DFT results

HSE06 gives the point defect v_Si in 4H-SiC (P6_3mc, hexagonal) (4H polytype, charge -3, spin 1/2, on the quasi-cubic site of Si, about Cs symmetry, nucleus: C with 3 Si at 1.78 to 1.79 Å, 3.39 Å from the atom with the most spin) (remark: rough, as it's sensitive to the k-mesh) a carbon-13 contact hyperfine coupling of 3.50 MHz and a b(¹³C) (where A∥ = a + 2b) of 1.79 MHz.